Simulation summary

Compound & Space group & Case & Method & Remark & Result & measured \\
\hline
AlAs & - & (110) slab, 10.1 Å thick film & PET-MAD-S 1.6 (machine-learned potential) & - & surface energy per unit area 0.84 J/m^2 & - \\
B1 InN & - & (001) slab, 14.0 Å thick film & PET-OMat-S (machine-learned potential) & - & surface energy per unit area 0.67 J/m^2 & - \\
IrO2 & P42/mnm & (001) surface, 8.0 Å film & GGA-PBE & - & WF 5.00 eV & - \\
AuCu3-type In3Y & - & Y_In^{0} defect, supercell size: 32 atoms, chemical potential limit: In-rich & r²SCAN & doubtful & formation energy E_f 2.26 eV & - \\
Cu2Li2SeTe & P4mm & As_Te defect, sublattice concentration 1/4 & WC & doubtful: it includes the strain energy of another functional's geometry & ΔE_sub 0.26 eV & - \\
Ga3AlP4 & P-43m & - & GGA-PBE & - & ρ_calc 3.584 g/cm³; average distance from each atom to its closest neighbor 2.381 Å; cell parameter a 5.505 Å; mean Al–neighbor distance (4 nearest neighbors) 2.378 Å; mean Ga–neighbor distance (4 nearest neighbors) 2.385 Å & - \\
Cu2HfSrSb4 & P4mm & Vac_Sr^{0} defect, supercell size: 32 atoms & GGA-PBE & - & average DOS within approximately ±0.4 eV of the Fermi level 0.435 states/eV per atom & - \\
ZrHf2Se6 & C2/m & atomically thin sheet, 1-layer & PBE0@PBE & - & valence band maximum below the vacuum level 6.24 eV & - \\
LiSrTiH6 & F-43m & - & HSE03 & doubtful & calculated largest Eg near the Fermi energy 1.860 eV & - \\
BiAu2 & Fd-3m & Ga_Bi defect, sublattice concentration 1/8 & GGA-PBE & doubtful & average DOS within approximately ±0.4 eV of the Fermi level 0.280 states/eV per atom & - \\
Cu3Ni2 & Immm & (001) slab, 18.6 Å thick film & optB88-vdW & doubtful: it includes the strain energy of another functional's geometry & surface energy per unit area 1.78 J/m^2 & - \\
2H-MoTe2 & P63/mmc & sheet, 2 layers & r²SCAN & - & valence band maximum below the vacuum level 5.01 eV & MoTe2 (P63/mmc): ionisation energy = 4.9 eV ((0001) face, photoemission) \\